Computed values

| Compound | Symmetry | Theory | Remark | Ratio of bulk to shear moduli (K/G) | vl [km/s] | Transverse acoustic velocity [km/s] | Average speed of sound [km/s] | Debye temperature TD [K] | Minimum lattice thermal conductivity κ_min [W/m·K] |
|---|---|---|---|---|---|---|---|---|---|
| Y2Rh4ZnGa3 | P-4m2 | DFT (r2SCAN) | metallic, and in good metals electrons carry most of the heat | 5.04 | 4.58 | 1.82 | 2.06 | 235 | 0.67 |
| Sr2HoMoO6 | P21/c | r2SCAN+U | - | 2.07 | 6.21 | 3.37 | 3.76 | 466 | 1.3 |
| HfTa2Te6 | C2/m | r2SCAN+rVV10 | metallic, and in good metals electrons carry most of the heat | 1.45 | 2.64 | 1.58 | 1.75 | 171 | 0.35 |
| Fe2Rh3Pt3 | Pmmm | DFT (r2SCAN) | metallic, and in good metals electrons carry most of the heat | 2.06 | 5.26 | 2.86 | 3.19 | 393 | 1.0 |
| Ge2Te3 | P-31m | r2SCAN+rVV10 | - | 2.42 | 2.89 | 1.49 | 1.67 | 161 | 0.34 |
| BaSrAu2Ga2 | P-3m1 | DFT (r2SCAN) | metallic, and in good metals electrons carry most of the heat | 3.24 | 3.00 | 1.40 | 1.58 | 157 | 0.36 |
| In4Sb3As | P-43m | r2SCAN+rVV10 | - | 2.08 | 3.75 | 2.03 | 2.27 | 210 | 0.42 |
| SrInGe | P63/mmc | DFT (r2SCAN) | metallic, and in good metals electrons carry most of the heat | 1.54 | 3.82 | 2.25 | 2.50 | 244 | 0.50 |